Calculated properties

Q: What does HSE06 give for substitutional lithium on the zinc site complexed with substitutional lithium on the zinc site in wurtzite zinc(II) oxide (P6$_{3}$mc) (charge -1, spin 1/2, about C1 symmetry, nucleus: Zn with 4 O at 1.94 to 1.99 Å, 1.99 Å from the atom with the most spin) (remark: the isotropic part lacks core polarization)?
A: The zinc-67 hyperfine interaction along the principal axis of weakest coupling is -14.9 MHz, the middle ⁶⁷Zn A-tensor principal value (ordered by magnitude) is -20.1 MHz and the largest-magnitude principal value of the ⁶⁷Zn hyperfine tensor is -22.7 MHz.

Q: What does HSE06 give for substitutional zinc on the silicon site in zincblende silicon carbide (3C polytype, charge +1, spin 3/2, about Td symmetry, nucleus: Zn with 4 C at 2.07 Å, part of the defect, 2.07 Å from the atom with the most spin) (remark: the isotropic part lacks core polarization)?
A: The zinc-67 hyperfine interaction along the principal axis of weakest coupling is -50.8 MHz, the middle ⁶⁷Zn A-tensor principal value (ordered by magnitude) is -50.8 MHz and the largest-magnitude principal value of the ⁶⁷Zn hyperfine tensor is -50.8 MHz.